| Crystal | System | Theory | Remark | Result |
|---|---|---|---|---|
| α-cristobalite SiO2(101) with 4.9 Si-H per nm² | Cl atom (bonded to Al; one of 3 alike) of intact adsorbed AlCl3, coverage 0.61 per nm² | r2SCAN on r2SCAN+rVV10 geometries | - | ground-state Bader charge of Cl -0.80 e; Q_Bader of Cl (final state, incl. core-hole charge) 0.03 e; change in adsorbate Bader electron population from the ground state to the core-hole state (overestimates electron transfer) 0.08; CLS_max − CLS_min for Cl 2p3/2 over like atoms (initial state) 0.07 eV |
| monoclinic hafnium oxide | v_Hf–v_O, on O bonded to 3 Hf at 2.08 Å on average, magnetization 1 μB per cell at charge +1 and 0 μB per cell at charge 0 | HISS | the host also self-traps holes; from an extrapolated curve; such barriers missed their lab check, and real ones can be far lower | classical hole trapping barrier from configuration-coordinate potential energy curves, defect charge 0 before capture 0.01 eV |